{"compound": "C6H6ClNO2", "space_group": "P21/m", "method": "HSE06", "calculated lowest direct bandgap [eV]": 3.72, "calculated SOC-corrected band gap [eV]": 3.68}
{"compound": "monoclinic Mn(CO3)2", "space_group": "P21/c", "method": "r²SCAN+U", "Curie temperature TC [K]": 17, "mean-field critical temperature [K]": 31, "Curie-Weiss temperature θCW [K]": 31, "magnon energy bandwidth [meV]": 12, "spin-wave stiffness [meV Å²]": 11, "magnetic exchange stiffness (Aex) [pJ/m]": 0.14}
{"compound": "tetragonal La2PdCu3Sb4", "space_group": "P-4m2", "method": "r2SCAN", "mean imaginary part of the interband dielectric function from 800 to 2500 nm": 25}
{"compound": "tetragonal Al2BiAs", "space_group": "I-42d", "method": "r²SCAN+rVV10 shifted to the HSE06 gap", "n∞": 3.30, "ε∞": 10.9, "refractive index at 589 nm": 3.97, "long-wavelength birefringence": 0.007, "Δn(589 nm)": 0.011, "direct absorption onset at α = 1 μm⁻¹ [eV]": 1.56}
{"compound": "CrZn2Ga", "space_group": "P4/mmm", "method": "r2SCAN", "optical reflectivity R at 450 nm [%]": 63, "optical reflectivity R at 550 nm [%]": 57, "optical reflectivity R at 633 nm [%]": 52, "optical reflectivity R at 650 nm [%]": 52}
{"compound": "trigonal Sc2CoAgSn2", "space_group": "P3m1", "system": "Mössbauer signal from 119Sn nuclei", "method": "r2SCAN", "⟨δ⟩ relative to CaSnO3 or SnO2 [mm/s]": 1.64}
{"compound": "rhombohedral Sc4RhIr2Ga", "space_group": "R-3m", "method": "r2SCAN", "ε1 at 633 nm": -3.8, "optical dielectric constant (imaginary part, 633 nm)": 9.2}
{"compound": "triclinic LiNb2Po4OCl10", "space_group": "P1", "method": "r²SCAN+rVV10", "average QTAIM charge of Li [e]": 0.90, "average QTAIM charge of Nb [e]": 2.46, "average QTAIM charge of Po [e]": 0.38, "average QTAIM charge of O [e]": -1.08, "average QTAIM charge of Cl [e]": -0.62}
{"compound": "Y6BiAs3Se2", "space_group": "C2/m", "method": "r²SCAN+rVV10", "ΔEf [eV atom⁻¹]": -1.82}
{"compound": "orthorhombic SrLaGaO4", "space_group": "Cmcm", "method": "r²SCAN + SOC", "SOC-induced valence-band spin splitting [meV]": 0.00, "k-linear spin-splitting coefficient of the valence band [eV Å]": 0.00, "CB spin splitting [meV]": 0.00, "spin-splitting parameter α of the conduction band [eV Å]": 0.00}
{"compound": "LaRhIrSi2", "space_group": "I-4m2", "method": "r2SCAN", "La-5d N(EF) per eV per La atom": 0.60, "La-4f N(EF) per eV per La atom": 0.080, "Rh-4d N(EF) per eV per Rh atom": 0.27, "Ir-5d N(EF) per eV per Ir atom": 0.27, "Si-3p N(EF) per eV per Si atom": 0.20}
{"compound": "triclinic C15H15N3O3S", "space_group": "P-1", "method": "r²SCAN+rVV10", "cell volume per atom [Å³/atom]": 9.6}
{"compound": "hexagonal Mg14NiSn", "space_group": "P-6m2", "system": "Mössbauer signal from 119Sn nuclei", "method": "r2SCAN", "chemical isomer shift of tin relative to SnO2 or CaSnO3 [mm/s]": 2.21, "Mössbauer quadrupole splitting of tin [mm/s]": -0.12}
{"compound": "Al5Sb3Te3", "space_group": "Pmm2", "method": "HSE06", "calculated lowest direct bandgap [eV]": 1.57, "calculated SOC-corrected band gap [eV]": 1.43, "calculated direct gap Eg,dir with spin-orbit coupling included [eV]": 1.50}
{"compound": "W3B", "space_group": "Cmcm", "method": "r2SCAN", "ħω_p [eV]": 4.27, "Fermi velocity vF (rms) [×10⁵ m/s]": 4.38, "ρ0λ product [×10⁻¹⁶ Ω m²]": 12.6, "lowest free-carrier plasma energy [eV]": 3.78, "plasma frequency along the direction where it is highest [eV]": 5.11, "ρλ product along the best axis [×10⁻¹⁶ Ω m²]": 9.06}
{"compound": "monoclinic Mg5Pd2In5", "space_group": "C2/m", "method": "r2SCAN", "ħω_p [eV]": 5.85, "Fermi velocity vF (rms) [×10⁵ m/s]": 9.09, "ρ0λ product [×10⁻¹⁶ Ω m²]": 13.8, "lowest free-carrier plasma energy [eV]": 4.59, "plasma frequency along the direction where it is highest [eV]": 6.50, "ρλ product along the best axis [×10⁻¹⁶ Ω m²]": 11.8}
{"compound": "orthorhombic Ag4Au3", "space_group": "Immm", "method": "r2SCAN", "ħω_p [eV]": 7.96, "Fermi velocity vF (rms) [×10⁵ m/s]": 12.7, "ρ0λ product [×10⁻¹⁶ Ω m²]": 10.3, "lowest free-carrier plasma energy [eV]": 7.60, "plasma frequency along the direction where it is highest [eV]": 8.24, "ρλ product along the best axis [×10⁻¹⁶ Ω m²]": 9.11}
{"compound": "hexagonal LaBr2F", "space_group": "P63/mmc", "method": "r²SCAN+rVV10", "occupation n_2p per F atom": 5.4, "occupied F 2p band centre relative to the VBM [eV]": -4.48}
{"compound": "hexagonal ScPt5", "space_group": "P-62m", "method": "r2SCAN", "ħω_p [eV]": 4.72, "Fermi velocity vF (rms) [×10⁵ m/s]": 3.76, "ρ0λ product [×10⁻¹⁶ Ω m²]": 10.2, "lowest free-carrier plasma energy [eV]": 4.70, "plasma frequency along the direction where it is highest [eV]": 4.75, "ρλ product along the best axis [×10⁻¹⁶ Ω m²]": 9.12}
{"compound": "monoclinic BaWN3", "space_group": "C2", "method": "r2SCAN", "n-type DOS effective mass [m0]": 1.3, "effective density of states in the conduction band at 300 K [per cm³]": 3.9e+19, "energy of the next conduction band above the lowest one [eV]": 0.77, "hole mass [m0]": 1.4, "density-of-states mass md* for holes [m0]": 2.0, "effective DOS Nv (T = 300 K) [per cm³]": 7.1e+19}
{"compound": "monoclinic C10H16O2", "space_group": "P21", "method": "r²SCAN+rVV10", "cell volume per atom [Å³/atom]": 7.7}
{"compound": "tetragonal CaLaS2", "space_group": "P4/mmm", "method": "r2SCAN", "absolute value of eQV_zz/h at the lanthanum nucleus [MHz]": 6.46, "highest ν_NQR(La) [MHz]": 1.38}
{"compound": "cubic TiTaFeIr", "space_group": "F-43m", "method": "r2SCAN", "magnetic moment [Bohr magnetons per atom]": 0.41}
{"compound": "MnGaAlSe4", "space_group": "I-4", "method": "r²SCAN+rVV10", "elastic constant C11 [GPa]": 59.6, "elastic constant C12 [GPa]": 28.0, "elastic constant C13 [GPa]": 35.6, "elastic constant C33 [GPa]": 60.1, "elastic constant C44 [GPa]": 33.1, "elastic constant C66 [GPa]": 27.2}